otherwise unpassivated GaP(110) surface, reaction PHC(CH3)3* → PH* + H* + CH2C(CH3)2(g) (β-hydride elimination; the group's β H atom goes to a surface P atom that is bonded to its site) at two bonded surface atoms (Ga-PHC(CH3)3 and P-H), 1.25 nm² cell by r2SCAN+rVV10 → d_H-P (new bond, final state) 1.42 Å